Computed values

Fe7(BF4)2F19 (R-3)
functional: r2SCAN+U
bulk modulus B_0: 44 GPa

orthorhombic Co2P
functional: GGA-PBEsol
bulk modulus B_0: 259 GPa

YCu3AlTc3O12 (R-3)
functional: r2SCAN+U
bulk modulus B_0: 231 GPa

MgTi3V9O16 (R-3m)
functional: r2SCAN+U
bulk modulus B_0: 162 GPa

anti-K2NiF4-type Ca4Sb2O
functional: r2SCAN+rVV10
bulk modulus B_0: 55 GPa

GaGe2Te (P-3m1)
functional: r²SCAN
bulk modulus B_0: 27 GPa

Mn7CrO8 (P4_2/mmc)
functional: r2SCAN+U
bulk modulus B_0: 120 GPa

Cr2FeP3 (Pnma)
functional: r²SCAN
bulk modulus B_0: 113 GPa

ordered Sr0.5Ca0.5TiO3 (Cmcm)
functional: r²SCAN
bulk modulus B_0: 189 GPa

HoOF (R-3m)
functional: r2SCAN+rVV10
bulk modulus B_0: 163 GPa

TlZr3F13 (P-3m1)
functional: r2SCAN+rVV10
bulk modulus B_0: 51 GPa

VMo2C2 (R-3m)
functional: GGA-PBEsol
bulk modulus B_0: 300 GPa